First-principles data

With HSE06 on r²SCAN geometries, we obtain for an O atom (bonded to 2 In and 2 Zn; 3.46 Å from the defect) at interstitial H (charge +1; as a hydroxyl; nearest metals Zn at 2.4 Å, Ga at 2.5 Å, Ga at 2.6 Å, In at 2.8 Å and In at 3.0 Å) in amorphous InGaZnO4 of low density (4.75 g/cm³) (remark: such values missed their lab check; a learned potential made the glass; includes a lasting rearrangement of the glass) a NQCC C_Q for ¹⁷O of 2.27 MHz. Calculations on an O atom (bonded to 2 In and 2 Zn; 3.24 Å from the defect) at an O vacancy (charge 0; the missing O was bonded to 2 In and 2 Zn; nearest metals In at 1.4 Å, Zn at 2.1 Å, In at 2.7 Å, Zn at 3.2 Å and Zn at 3.3 Å) in amorphous InZnO_x (In/Zn = 1/3) with LAK on r²SCAN geometries (remark: such values missed their lab check; a learned potential made the glass; includes a lasting rearrangement of the glass) yield a NQCC C_Q for ¹⁷O of -2.67 MHz. With r²SCAN, we obtain for an O atom (bonded to 2 In and 1 Ga at 1.81 to 2.12 Å) in amorphous oxide with a metal composition of In:Ga:Zn = 2:1:1 (no defects, quench #6) (remark: such values missed their lab check; a learned potential made the glass) a NQCC C_Q for ¹⁷O of 5.54 MHz and an electric field gradient asymmetry parameter of 0.27. Calculations on an O atom (bonded to 1 In and 3 Zn; to 1 In and 2 Zn without the defect; 2.58 Å from the defect) at an O vacancy holding one H (charge +1; as H on metal; the missing O was bonded to 2 In and 2 Zn; nearest metals Zn at 1.8 Å, In at 2.1 Å, In at 2.5 Å, Zn at 2.6 Å and In at 3.1 Å) in amorphous In-Ga-Zn oxide (In:Ga:Zn = 3:1:2) with HSE06 on r²SCAN geometries (remark: such values missed their lab check; a learned potential made the glass) yield a NQCC C_Q for ¹⁷O of -3.55 MHz. Calculations on an O atom (bonded to 2 In and 2 Zn; 2.75 Å from the defect) at interstitial H (charge -1; as a hydroxyl; nearest metals In at 2.6 Å, In at 2.7 Å, In at 2.7 Å, Zn at 2.8 Å and Ga at 2.9 Å) in amorphous oxide with a metal composition of In:Ga:Zn = 5:1:6 with r²SCAN (remark: such values missed their lab check; a learned potential made the glass; metals trap two of the electrons, and in HSE06 such forms are almost never as stable as charge +1; includes a lasting rearrangement of the glass) yield a NQCC C_Q for ¹⁷O of 1.85 MHz and an electric field gradient asymmetry parameter of 0.77. Calculations on an O atom (bonded to 4 In at 2.15 to 2.22 Å) (the highest in coupling of 3 such) in amorphous oxide with a metal composition of In:Ga:Zn = 5:1:3 (no defects, quench #1) with HSE06 on r²SCAN geometries (remark: such values missed their lab check; a learned potential made the glass) yield a NQCC C_Q for ¹⁷O of 2.69 MHz. With LAK on r²SCAN geometries, we obtain for an O atom (of a hydroxyl; neighbours In at 2.17 Å (which has 6 O), In at 2.21 Å (6 O), In at 2.34 Å (6 O); H at 1.007 Å; 1.01 Å from the defect) at interstitial H (charge -1; as a hydroxyl; nearest metals In at 2.4 Å, In at 2.6 Å, In at 2.7 Å, In at 2.8 Å and Ga at 3.1 Å) in amorphous InGaO_x (In/Ga = 2/1) (remark: such values missed their lab check; a learned potential made the glass; metals trap two of the electrons, and in HSE06 such forms are almost never as stable as charge +1) a NQCC C_Q for ¹⁷O of -4.08 MHz and an electric field gradient asymmetry parameter of 0.61. Calculations on an O atom (bonded to 1 In and 2 Ga; 3.93 Å from the defect) at an O vacancy holding two H (charge 0; as two H on metals; the missing O was bonded to 3 In; nearest metals In at 1.9 Å, In at 2.2 Å, In at 2.3 Å, Zn at 2.9 Å and Zn at 3.2 Å) in amorphous oxide with a metal composition of In:Ga:Zn = 4:2:3 with LAK on r²SCAN geometries (remark: such values missed their lab check; a learned potential made the glass) yield a NQCC C_Q for ¹⁷O of 4.98 MHz. With r²SCAN, we obtain for an O atom (bonded to 2 In, 1 Ga and 1 Zn; 3.51 Å from the defect) at interstitial H (charge +1; as a hydroxyl; nearest metals Ga at 2.4 Å, Zn at 2.7 Å, Zn at 2.8 Å, Zn at 2.9 Å and Ga at 3.0 Å) in amorphous In-Ga-Zn oxide (In:Ga:Zn = 3:1:1) (remark: such values missed their lab check; a learned potential made the glass) a NQCC C_Q for ¹⁷O of 1.07 MHz and an electric field gradient asymmetry parameter of 0.13. With LAK on r²SCAN geometries, we obtain for an O atom (bonded to 3 In and 1 Ga; 3.24 Å from the defect) at an O vacancy holding one H (charge -1; as H on metal; the missing O was bonded to 3 In; nearest metals In at 1.7 Å, In at 1.9 Å, In at 2.4 Å, Ga at 3.4 Å and In at 3.4 Å) in amorphous InGaO_x (In/Ga = 1/1) (remark: such values missed their lab check; a learned potential made the glass; metals trap two of the electrons, and in HSE06 such forms are almost never as stable as charge +1) a NQCC C_Q for ¹⁷O of 1.20 MHz. Calculations on an O atom (bonded to 2 In and 1 Zn; to 3 In and 1 Zn without the defect; 2.72 Å from the defect) at an O vacancy (charge 0; the missing O was bonded to 1 In and 2 Zn; nearest metals In at 1.2 Å, Zn at 2.3 Å, Zn at 2.4 Å, In at 3.0 Å and Zn at 3.1 Å) in amorphous oxide with a metal composition of In:Ga:Zn = 2:1:3 with LAK on r²SCAN geometries (remark: such values missed their lab check; a learned potential made the glass; includes a lasting rearrangement of the glass) yield a NQCC C_Q for ¹⁷O of 5.67 MHz. With LAK on r²SCAN geometries, we obtain for an O atom (bonded to 1 In, 1 Ga and 1 Zn; 3.02 Å from the defect) at interstitial H (charge -1; as H on metal; nearest metals Zn at 1.7 Å, In at 1.9 Å, Ga at 2.9 Å, Zn at 3.4 Å and Zn at 3.5 Å) in amorphous oxide with a metal composition of In:Ga:Zn = 1:1:2 (remark: such values missed their lab check; a learned potential made the glass; usually not the lowest form at this charge; the sign means little, as η is near 1) a NQCC C_Q for ¹⁷O of 3.13 MHz. Calculations on an O atom (neighbours Ga at 1.80 Å (which has 4 O), Ga at 1.83 Å (4 O), Ga at 2.34 Å (5 O); 2.99 Å from the defect) at an O vacancy (charge +2; the missing O was bonded to 1 Ga and 2 Zn; nearest metals Zn at 2.4 Å, Zn at 2.6 Å, Ga at 2.8 Å, Ga at 3.4 Å and Ga at 3.4 Å) in amorphous oxide with a metal composition of In:Ga:Zn = 1:3:2 with r²SCAN (remark: such values missed their lab check; a learned potential made the glass; the sign means little, as η is near 1) yield a NQCC C_Q for ¹⁷O of -5.51 MHz and an electric field gradient asymmetry parameter of 0.96. With LAK on r²SCAN geometries, we obtain for an O atom (bonded to 3 In and 1 Ga; 3.12 Å from the defect) at an O vacancy holding two H (charge +2; as one H on metal and a hydroxyl; the missing O was bonded to 3 In and 1 Ga; nearest metals In at 2.2 Å, In at 2.2 Å, In at 2.3 Å, Ga at 2.4 Å and In at 3.1 Å) in amorphous oxide with a metal composition of In:Ga:Zn = 4:1:1 (remark: such values missed their lab check; a learned potential made the glass) a NQCC C_Q for ¹⁷O of -1.76 MHz. Calculations on an O atom (bonded to 2 In and 1 Ga; 2.80 Å from the defect) at interstitial H (charge -1; as H on metal; nearest metals In at 1.8 Å, Ga at 2.7 Å, In at 2.9 Å, Ga at 3.3 Å and Ga at 3.7 Å) in amorphous oxide with a metal composition of In:Ga:Zn = 2:2:1 with r²SCAN (remark: such values missed their lab check; a learned potential made the glass; usually not the lowest form at this charge; includes a lasting rearrangement of the glass) yield a NQCC C_Q for ¹⁷O of 4.36 MHz and an electric field gradient asymmetry parameter of 0.44. Calculations on an O atom (bonded to 3 In; 1.68 Å from the defect) at an O vacancy holding two H (charge +2; as one H on metal and a hydroxyl; the missing O was bonded to 1 In and 2 Ga; nearest metals In at 1.8 Å, Ga at 1.8 Å, Ga at 2.7 Å, Ga at 2.9 Å and Ga at 3.5 Å) in amorphous InGaO_x (In/Ga = 3/1) with HSE06 on r²SCAN geometries (remark: such values missed their lab check; a learned potential made the glass) yield a NQCC C_Q for ¹⁷O of 5.04 MHz. Calculations on an O atom (bonded to 3 Ga at 1.83 to 1.99 Å) (the 2nd highest in coupling of 3 such) in Ga2O3 in the amorphous state (no defects, quench #2) with LAK on r²SCAN geometries (remark: such values missed their lab check; a learned potential made the glass) yield a NQCC C_Q for ¹⁷O of 5.37 MHz.